Relaxed structures from a DFT study of an O vacancy holding one H in amorphous In-W oxide (In:W = 5:1)

They can include metastable forms and reference structures, such as a clean host or a free molecule. Learned potentials proposed many of the starting structures, and made any amorphous part.

A periodic cell (HIn50O104W10, charge +1), relaxed in r2SCAN:
165
Lattice="13.2757 0 0 0 13.2757 0 0 0 13.2757" pbc="T T T"
In 10.088 11.904 0.021
In 1.307 0.154 0.075
In 7.238 0.754 0.11
O 3.304 10.408 0.568
In 5.333 4.113 0.743
O 5.786 7.838 0.737
In 0.244 3.061 0.917
O 9.448 5.601 0.91
O 1.035 9.009 1.088
O 9.766 1.582 1.186
O 11.979 6.348 1.172
O 13.089 0.992 1.274
O 3.966 5.704 1.256
O 11.639 9.357 1.441
O 3.994 2.496 1.556
O 5.315 12.046 1.557
O 1.14 11.709 1.688
W 4.683 7.178 1.927
W 2.176 10.268 2.037
O 9.892 11.81 1.999
O 7.277 0.831 2.144
W 10.691 5.345 2.159
O 1.646 3.511 2.449
O 6.576 4.163 2.373
In 12.89 7.994 2.441
O 12.139 4.073 2.527
O 3.378 8.297 2.495
O 9.629 3.903 2.842
O 2.036 0.88 2.988
In 7.864 2.666 2.974
In 0.142 13.261 3.038
W 3.081 2.387 3.145
O 0.877 6.559 3.208
In 10.812 10.287 3.159
O 3.346 11.054 3.197
In 8.647 12.902 3.284
O 5.543 6.647 3.392
O 10.612 6.484 3.505
O 1.321 9.407 3.567
In 5.045 12.267 3.661
O 4.413 1.126 3.936
In 0.63 4.627 3.926
O 12.529 11.554 3.887
O 7.058 11.666 3.881
O 3.908 3.86 3.961
In 10.879 2.753 4.085
O 9.124 1.436 4.244
O 9.379 8.896 4.214
O 12.088 1.092 4.281
In 5.788 4.683 4.268
O 11.937 8.745 4.312
In 2.206 7.547 4.419
O 9.771 11.601 4.653
O 6.801 2.948 4.846
O 1.892 2.753 4.896
In 8.037 10.27 5.044
O 12.527 3.764 5.249
O 6.364 8.859 5.224
In 0.208 10.13 5.214
W 10.357 7.686 5.392
In 11.448 12.589 5.47
O 9.815 3.629 5.709
O 1.624 5.631 5.675
O 9.057 6.599 5.719
O 3.794 8.026 5.665
In 5.244 1.432 5.812
O 5.082 12.376 5.787
In 0.201 1.949 5.933
O 5.615 5.954 6.03
O 11.745 6.52 6.088
O 1.022 8.378 6.051
O 0.207 13.198 6.096
In 8.315 2.458 6.313
W 5.598 7.745 6.356
O 4.731 3.405 6.527
In 2.635 3.974 6.481
O 1.927 10.922 6.573
O 7.046 0.939 6.73
O 12.204 10.913 6.728
In 11.255 4.497 6.841
O 10.234 8.75 6.859
O 10.393 0.212 7.045
In 0.366 6.721 7.121
O 7.861 10.679 7.064
In 3.454 12.232 7.172
In 2.611 9.009 7.329
O 3.926 0.972 7.408
O 7.269 4.273 7.406
In 6.706 12.329 7.44
O 11.852 2.408 7.493
O 7.146 7.647 7.473
O 1.452 2.555 7.581
O 4.73 8.411 7.897
In 0.412 12.182 7.854
W 5.502 4.274 7.988
O 3.661 4.961 8.095
O 13.058 4.919 8.287
In 11.553 9.778 8.371
O 9.264 2.195 8.519
O 10.131 5.168 8.504
In 8.071 5.978 8.495
O 1.944 7.317 8.48
In 8.216 9.23 8.523
O 4.998 11.609 8.489
W 10.72 1.078 8.576
O 12.45 7.864 8.729
O 2.146 12.721 8.93
O 12.595 0.493 9.048
In 2.753 1.528 9.043
O 5.765 5.799 9.023
In 13.213 2.792 9.128
H 13.006 5.364 9.157
O 2.828 9.841 9.187
O 5.569 3.046 9.272
O 12.976 10.971 9.419
In 3.796 6.654 9.501
O 9.091 7.55 9.473
O 7.164 12.923 9.467
O 9.839 10.203 9.575
In 4.854 9.808 9.704
In 10.986 6.754 9.766
O 10.233 13.051 9.799
O 11.355 2.45 10.085
In 9.736 3.721 10.109
O 6.95 9.832 10.113
O 1.635 2.881 10.222
O 7.92 4.744 10.322
In 5.227 12.87 10.251
In 0.864 7.538 10.377
O 4.069 1.202 10.608
In 1.931 11.051 10.577
In 8.489 11.914 10.602
O 4.81 8.001 10.783
In 12.195 12.422 10.785
O 2.361 6.096 10.881
In 6.166 3.793 11.18
O 4.042 11.299 11.212
O 10.473 5.391 11.37
O 1.021 9.302 11.432
In 9.79 9.123 11.521
In 2.143 4.217 11.738
O 11.54 8.005 11.72
O 0.771 12.306 11.747
O 9.106 2.739 11.933
In 6.442 8.449 11.965
O 4.163 3.842 12.111
O 11.444 10.876 12.097
O 8.333 7.773 12.22
In 8.534 5.73 12.302
O 8.7 10.697 12.253
O 5.893 12.837 12.311
O 8.875 0.111 12.352
O 11.428 0.387 12.377
In 12.316 5.941 12.379
In 3.915 1.72 12.643
O 6.58 5.186 12.673
O 6.076 2.346 12.804
W 10.402 1.845 12.852
O 1.835 2.179 12.937
In 12.812 9.492 12.875
O 5.82 10.206 12.874
O 0.594 4.726 12.978
O 11.586 3.155 13.119
W 4.732 11.561 13.218
O 3.368 13.034 13.224

A periodic cell (HIn50O104W10, charge +1), relaxed in HSE06:
165
Lattice="13.2757 0 0 0 13.2757 0 0 0 13.2757" pbc="T T T"
In 1.354 0.148 0.074
In 7.316 0.759 0.057
In 10.046 11.825 0.055
O 3.304 10.399 0.581
O 5.69 7.795 0.73
In 5.329 4.062 0.757
In 0.285 3.058 0.931
O 9.453 5.589 0.937
O 11.988 6.336 1.121
O 0.994 9.058 1.071
O 9.916 1.453 1.198
O 13.144 0.993 1.262
O 3.941 5.639 1.271
O 11.614 9.336 1.449
O 3.993 2.471 1.592
O 5.321 11.98 1.592
O 1.167 11.729 1.696
W 4.624 7.122 1.931
W 2.155 10.267 2.021
O 9.779 11.717 2.008
O 7.361 0.865 2.081
W 10.735 5.325 2.136
O 6.572 4.136 2.376
In 12.89 7.999 2.42
O 1.665 3.512 2.473
O 3.325 8.233 2.493
O 12.185 4.099 2.551
O 9.678 3.861 2.815
O 2.025 0.893 3.042
In 7.883 2.676 2.983
In 0.133 13.274 3.034
W 3.081 2.379 3.166
O 0.846 6.57 3.23
In 10.802 10.284 3.164
O 3.333 11.008 3.196
In 8.637 12.912 3.283
O 5.517 6.619 3.373
O 10.647 6.461 3.464
O 1.299 9.408 3.557
In 5.008 12.23 3.695
In 0.619 4.635 3.939
O 12.523 11.564 3.879
O 7.042 11.698 3.901
O 4.407 1.098 3.96
O 3.927 3.822 3.994
In 10.878 2.752 4.115
O 9.385 8.927 4.21
O 12.089 1.097 4.275
O 9.11 1.439 4.255
In 5.792 4.673 4.26
O 11.929 8.741 4.305
In 2.176 7.559 4.428
O 9.771 11.63 4.654
O 6.805 2.958 4.85
O 1.888 2.778 4.904
In 8.027 10.28 5.012
O 6.354 8.837 5.238
In 0.206 10.139 5.207
O 12.516 3.768 5.256
W 10.378 7.709 5.379
In 11.45 12.592 5.47
O 9.077 6.628 5.63
O 9.813 3.609 5.741
O 1.602 5.638 5.691
O 3.781 8.005 5.666
In 5.221 1.422 5.827
O 5.07 12.351 5.808
In 0.216 1.96 5.929
O 5.61 5.953 6.012
O 11.74 6.521 6.091
O 1.012 8.387 6.056
O 0.183 13.217 6.11
In 8.296 2.45 6.301
W 5.581 7.731 6.352
In 2.636 3.99 6.477
O 4.726 3.392 6.567
O 1.931 10.919 6.568
O 7.024 0.947 6.748
O 12.211 10.908 6.723
In 11.235 4.523 6.849
O 10.239 8.738 6.846
O 10.44 0.264 7.046
O 7.816 10.677 7.023
In 0.342 6.743 7.129
In 3.462 12.203 7.202
In 2.594 9.007 7.328
O 3.915 0.946 7.401
O 7.256 4.294 7.435
In 6.695 12.332 7.44
O 11.885 2.447 7.466
O 7.135 7.614 7.471
O 1.479 2.567 7.572
In 0.414 12.193 7.85
O 4.714 8.399 7.881
W 5.502 4.286 7.996
O 3.669 4.996 8.058
O 13.048 4.948 8.298
In 11.535 9.813 8.386
W 10.787 1.161 8.543
O 9.3 2.215 8.537
O 10.11 5.223 8.521
O 1.897 7.345 8.508
In 8.15 9.243 8.477
O 5.018 11.6 8.511
In 8.041 5.996 8.571
O 12.414 7.889 8.73
O 2.149 12.709 8.905
O 12.654 0.578 9.033
O 5.741 5.801 9.043
In 2.781 1.483 9.051
In 0.002 2.823 9.106
H 13.003 5.377 9.168
O 2.824 9.88 9.157
O 5.55 3.077 9.285
O 12.929 11.033 9.413
In 3.736 6.62 9.486
O 9.081 7.605 9.51
O 9.769 10.252 9.492
O 7.198 12.83 9.48
In 4.83 9.772 9.69
In 10.983 6.795 9.798
O 10.348 13.121 9.777
O 11.406 2.572 10.008
In 9.745 3.75 10.131
O 6.881 9.615 10.105
O 1.69 2.851 10.207
In 5.282 12.799 10.3
O 7.915 4.735 10.351
In 0.838 7.512 10.424
In 8.694 12.021 10.545
O 4.124 1.141 10.596
In 1.95 11.024 10.598
O 2.317 6.031 10.849
O 4.645 7.979 10.794
In 12.292 12.534 10.795
In 6.161 3.773 11.191
O 4.067 11.258 11.232
O 10.453 5.426 11.383
In 9.504 9.001 11.363
O 0.944 9.306 11.422
O 11.36 8.143 11.64
In 2.167 4.168 11.739
O 0.902 12.42 11.66
O 9.156 2.75 11.972
In 6.276 8.355 11.964
O 4.177 3.803 12.125
O 8.751 10.713 12.136
O 11.589 0.66 12.233
O 8.161 7.695 12.234
O 11.607 11.141 12.238
In 12.35 5.902 12.348
O 8.987 0.102 12.353
In 8.52 5.688 12.361
O 5.936 12.795 12.361
In 3.947 1.677 12.619
O 6.575 5.124 12.7
O 6.091 2.304 12.781
In 12.684 9.482 12.833
W 10.489 1.907 12.89
O 1.888 2.16 12.947
O 5.816 10.163 12.896
O 0.613 4.672 12.952
O 11.557 3.293 13.248
O 3.417 13.014 13.246
W 4.763 11.531 13.253

A periodic cell (HIn50O104W10, charge +1), relaxed in r2SCAN:
165
Lattice="13.2757 0 0 0 13.2757 0 0 0 13.2757" pbc="T T T"
In 10.041 11.791 0.019
In 1.303 0.191 0.144
In 7.179 0.745 0.124
O 9.759 5.505 0.629
O 3.284 10.456 0.583
In 5.293 4.156 0.746
O 5.857 7.859 0.676
In 0.188 3.062 0.912
O 9.638 1.606 1.179
O 3.949 5.787 1.168
O 1.106 8.959 1.18
O 13.069 0.989 1.326
O 3.943 2.534 1.543
O 12.039 6.335 1.475
O 5.307 12.06 1.544
O 11.707 9.404 1.552
O 1.129 11.676 1.737
W 4.72 7.227 1.863
O 9.877 11.771 2.006
W 2.211 10.262 2.093
O 7.203 0.781 2.163
W 10.627 5.291 2.223
O 6.5 4.128 2.4
O 1.58 3.483 2.455
O 12.022 3.999 2.549
In 12.938 7.995 2.521
O 3.452 8.368 2.465
O 9.494 3.919 2.81
O 2.043 0.852 2.952
In 7.777 2.62 2.983
W 3.065 2.369 3.147
In 0.143 13.223 3.082
O 0.94 6.518 3.233
In 10.823 10.286 3.213
O 3.375 11.081 3.232
O 5.552 6.621 3.308
In 8.643 12.878 3.267
O 10.421 6.424 3.567
O 1.362 9.404 3.64
In 5.07 12.303 3.655
O 4.423 1.158 3.921
O 7.056 11.668 3.901
In 10.847 2.688 4.04
O 3.853 3.875 3.959
In 0.672 4.602 3.964
O 12.544 11.507 3.957
O 9.102 1.41 4.211
O 12.063 1.031 4.305
In 5.743 4.675 4.306
O 9.406 8.867 4.288
In 2.213 7.515 4.445
O 11.952 8.692 4.353
O 9.772 11.586 4.669
O 1.914 2.664 4.91
O 6.797 2.933 4.863
O 6.397 8.838 5.032
In 8.045 10.267 5.056
O 12.545 3.692 5.181
In 0.204 10.07 5.294
W 10.422 7.659 5.424
In 11.46 12.545 5.521
O 3.796 8.078 5.575
O 9.824 3.592 5.653
O 1.678 5.551 5.715
In 5.241 1.463 5.825
O 5.052 12.435 5.791
O 9.09 6.598 5.936
In 0.195 1.912 5.968
O 5.584 6.044 5.98
O 11.811 6.49 6.014
O 1.038 8.311 6.101
O 0.252 13.161 6.114
W 5.588 7.852 6.245
In 8.338 2.419 6.334
O 4.796 3.469 6.499
In 2.7 3.886 6.483
O 1.934 10.914 6.619
O 7.023 0.923 6.755
In 11.32 4.441 6.76
O 12.211 10.874 6.812
O 10.454 8.729 6.853
O 10.424 0.173 7.08
O 7.769 10.63 7.062
In 3.397 12.327 7.13
In 0.474 6.6 7.205
O 7.253 4.258 7.341
In 2.668 9.03 7.289
O 3.781 1.087 7.353
O 7.038 7.741 7.428
O 11.889 2.383 7.483
In 6.655 12.3 7.455
O 1.373 2.656 7.611
O 4.776 8.789 7.698
In 8.234 6.027 7.921
In 0.377 12.155 7.897
W 5.529 4.23 8.068
O 3.635 4.699 8.284
O 10.045 5.013 8.337
O 12.717 5.124 8.357
O 2.227 7.219 8.358
O 9.272 2.157 8.461
In 11.537 9.749 8.504
O 4.878 11.641 8.496
W 10.775 1.061 8.602
In 8.137 9.214 8.581
O 12.775 7.861 8.756
O 2.126 12.733 8.942
O 5.737 5.784 9.001
O 12.572 0.421 9.055
In 2.609 1.585 9.064
In 13.142 3.175 9.106
O 9.156 7.447 9.102
O 5.712 2.976 9.309
O 2.617 9.667 9.321
In 11.113 6.593 9.361
O 9.691 10.351 9.486
O 12.985 10.951 9.497
O 7.112 12.872 9.478
In 3.787 6.466 9.633
In 4.757 9.786 9.683
O 10.213 13.106 9.872
O 11.362 2.484 10.037
In 9.675 3.689 10.005
In 1.223 8.037 10.139
H 11.113 8.528 10.058
O 6.847 9.834 10.122
O 1.536 2.986 10.247
In 5.173 12.906 10.235
O 7.924 4.721 10.348
O 3.982 1.232 10.576
In 1.932 11.199 10.62
In 8.483 11.866 10.586
O 4.819 7.952 10.745
In 12.163 12.418 10.83
O 2.132 6.239 10.892
O 10.621 5.456 11.118
In 6.221 3.787 11.222
O 4.011 11.304 11.187
In 10.043 9.054 11.463
O 1.101 9.466 11.574
O 0.753 12.461 11.749
In 2.047 4.314 11.765
O 9.098 2.654 11.851
In 6.52 8.519 11.902
O 8.43 7.769 12.009
O 4.111 3.929 12.065
In 8.558 5.74 12.146
O 11.48 10.791 12.12
O 11.813 7.872 12.186
O 8.766 10.55 12.19
O 5.833 12.868 12.29
O 8.803 0.021 12.398
O 11.354 0.302 12.455
In 3.855 1.785 12.604
O 6.635 5.172 12.726
In 11.991 5.883 12.672
O 6.01 2.353 12.819
O 5.792 10.231 12.848
W 10.334 1.787 12.854
O 1.789 2.247 12.949
O 0.403 4.761 12.923
In 12.897 9.486 13.015
O 11.546 3.075 13.107
W 4.708 11.583 13.212
O 3.348 13.078 13.205

A periodic cell (HIn50O104W10, charge +1), relaxed in HSE06:
165
Lattice="13.2757 0 0 0 13.2757 0 0 0 13.2757" pbc="T T T"
In 10.042 11.78 0.009
In 1.313 0.184 0.116
In 7.197 0.765 0.089
O 9.739 5.471 0.645
O 5.831 7.867 0.647
O 3.294 10.462 0.595
In 5.267 4.139 0.769
In 0.231 3.059 0.912
O 9.748 1.571 1.201
O 3.949 5.79 1.168
O 1.108 8.975 1.188
O 13.125 0.979 1.327
O 12.024 6.312 1.457
O 3.914 2.529 1.581
O 11.72 9.406 1.559
O 5.297 12.059 1.558
W 4.718 7.231 1.842
O 1.167 11.672 1.773
O 9.844 11.739 1.985
O 7.264 0.811 2.116
W 2.229 10.257 2.107
W 10.619 5.273 2.221
O 6.479 4.101 2.41
O 3.454 8.361 2.446
O 1.573 3.479 2.486
In 12.933 7.978 2.491
O 12.003 3.998 2.55
O 9.489 3.916 2.834
O 2.04 0.866 3.038
In 7.766 2.623 3.013
In 0.149 13.229 3.084
W 3.066 2.368 3.184
In 10.827 10.299 3.199
O 3.398 11.055 3.238
In 8.65 12.885 3.242
O 0.915 6.519 3.254
O 5.572 6.629 3.263
O 10.423 6.428 3.534
O 1.377 9.405 3.648
In 5.068 12.294 3.682
O 4.431 1.159 3.947
O 7.062 11.694 3.901
O 3.864 3.863 3.987
In 0.663 4.601 3.981
O 12.547 11.513 3.953
In 10.837 2.676 4.052
O 9.09 1.407 4.209
O 12.063 1.028 4.297
In 5.742 4.688 4.291
O 11.958 8.675 4.328
O 9.422 8.903 4.271
In 2.176 7.518 4.462
O 9.782 11.609 4.649
O 1.919 2.699 4.936
O 6.791 2.958 4.886
O 6.37 8.865 5.03
In 8.049 10.283 5.037
O 12.537 3.678 5.178
In 0.207 10.081 5.281
W 10.456 7.675 5.378
In 11.464 12.552 5.515
O 3.773 8.064 5.569
O 9.828 3.558 5.685
O 1.649 5.559 5.73
O 9.096 6.63 5.846
O 5.049 12.433 5.805
In 5.219 1.47 5.858
O 5.585 6.07 5.934
In 0.213 1.917 5.973
O 11.798 6.479 5.993
O 1.017 8.326 6.109
O 0.237 13.175 6.131
W 5.567 7.866 6.22
In 8.317 2.418 6.345
In 2.695 3.919 6.506
O 4.782 3.461 6.564
O 1.94 10.917 6.619
O 7.005 0.93 6.77
In 11.326 4.424 6.767
O 10.495 8.72 6.803
O 12.22 10.875 6.791
O 7.749 10.627 7.039
O 10.468 0.185 7.095
In 3.401 12.312 7.145
In 0.437 6.621 7.207
In 2.65 9.035 7.288
O 3.767 1.06 7.364
O 7.241 4.297 7.368
O 7.004 7.744 7.402
O 11.917 2.381 7.485
In 6.651 12.298 7.455
O 1.39 2.66 7.618
O 4.748 8.782 7.678
In 8.286 6.06 7.763
In 0.367 12.156 7.897
W 5.528 4.259 8.101
O 3.642 4.778 8.254
O 10.033 5.005 8.334
O 12.714 5.123 8.336
O 2.178 7.246 8.365
O 9.297 2.15 8.475
In 11.511 9.759 8.479
O 4.882 11.644 8.505
W 10.806 1.079 8.603
In 8.108 9.214 8.572
O 12.719 7.863 8.776
O 2.11 12.718 8.943
O 9.149 7.447 9
O 12.583 0.426 9.074
In 2.604 1.559 9.068
In 13.164 3.195 9.097
O 5.712 5.779 9.061
O 5.688 3.013 9.336
O 2.615 9.675 9.314
In 11.068 6.59 9.363
O 9.68 10.355 9.416
O 12.948 10.948 9.471
O 7.113 12.826 9.485
In 3.76 6.499 9.623
In 4.745 9.78 9.667
O 10.243 13.118 9.867
O 11.381 2.516 10.006
In 9.676 3.69 10.027
In 1.192 8.042 10.133
H 11.044 8.502 10.084
O 6.819 9.787 10.103
O 1.553 2.994 10.234
In 5.188 12.882 10.256
O 7.934 4.664 10.458
In 8.554 11.888 10.547
O 3.984 1.2 10.569
In 1.956 11.191 10.624
O 4.787 7.966 10.743
In 12.18 12.398 10.826
O 2.113 6.244 10.872
O 10.631 5.47 11.125
O 4.022 11.295 11.196
In 6.192 3.806 11.256
In 10.047 9.029 11.496
O 1.082 9.469 11.552
In 2.05 4.323 11.747
O 0.767 12.438 11.74
O 9.165 2.62 11.886
In 6.496 8.53 11.885
O 8.403 7.759 11.992
O 4.092 3.915 12.085
O 8.795 10.559 12.136
O 11.49 10.782 12.134
In 8.523 5.736 12.196
O 11.826 7.872 12.219
O 5.827 12.874 12.312
O 8.824 0.016 12.409
O 11.382 0.266 12.452
In 3.853 1.774 12.588
In 12.015 5.883 12.662
O 5.99 2.35 12.822
O 6.602 5.166 12.771
W 10.395 1.758 12.874
O 1.799 2.23 12.938
O 0.421 4.759 12.917
O 5.8 10.25 12.859
In 12.907 9.485 13.017
O 11.616 3.031 13.098
W 4.715 11.586 13.234
O 3.353 13.077 13.207
